Calculated properties

* CoNbPd$_{2}$Si$_{4}$ [#6], on the lattice of ZrPd2CoSi4: OFR2 average DOS within approximately ±0.2 eV of the Fermi level 0.355 states/eV per atom
* VRh3 [Pm-3m]: OFR2 average DOS within approximately ±0.2 eV of the Fermi level 0.573 states/eV per atom, Fermi-surface average of v$_{F}$ 4.951 10⁵ m/s
* Ag$_{2}$Au$_{2}$Pt [#8], on the lattice of PtCd2Ag2: HSEsol average DOS within approximately ±0.2 eV of the Fermi level 0.252 states/eV per atom
* ordered In$_{0.5}$Al$_{0.5}$Sb$_{0.25}$As$_{0.75}$ [#65]: DFT-r2SCAN average DOS within approximately ±0.2 eV of the Fermi level 0.435 states/eV per atom
* In$_{2}$Te [#42]: DFT-HSE06 calculated bandgap 0.00 eV
* ordered Sc$_{0.5}$Al$_{2.5}$BN$_{4}$ [#156]: r2SCANh calculated bandgap 3.35 eV
* Al$_{2}$InLuO$_{6}$ [#123]: SevenNet-l3i5 (machine-learned potential) V/N 10.0 A^3/atom
* TaVN2 [P-3m1]: AM05 average DOS within approximately ±0.4 eV of the Fermi level 0.446 states/eV per atom
* In$_{2}$Pd$_{5}$ [#66]: DFT (LDA) (remark: doubtful: it includes the strain energy of another functional's geometry) formation enthalpy -0.43 eV/atom
* Cl$_{6}$PbPd [#166]: DFT-HSE06 (remark: doubtful: it includes the strain energy of another functional's geometry) formation enthalpy -0.65 eV/atom
* VMo6Cr [Cmmm]: optB88-vdW average DOS within approximately ±0.2 eV of the Fermi level 0.657 states/eV per atom
* ordered Cu$_{2}$Al$_{0.5}$In$_{0.5}$S$_{3}$ [#8], +2% uniaxial strain along [001]: DFT-PBEsol V/N 18.6 A^3/atom